Crystal; System; Theory; Remark; Si 2p BE shift vs. the same atom without the defect [eV]
SiO2 on (001) silicon (model 3); "Si atom (bonded to 1 O at 1.64 Å and 3 Si at 2.32 to 2.35 Å; 3.0 Å from the defect's centre; 2.4 Å into the Si from the interface) at a regular Si-Si bond with added H (charge 0; spin moment 1 μB; 0.5 Å into the Si from the interface) in a stack"; HSE06 ΔSCF; "atoms' shifts narrowly missed their lab check; one small model of the interface; the mean of any spin-split line; the passivant doesn't stay bonded at the defect; the named bond stays whole, and another breaks; the frozen core made Si's shifts 12% too large in test molecules"; 0.03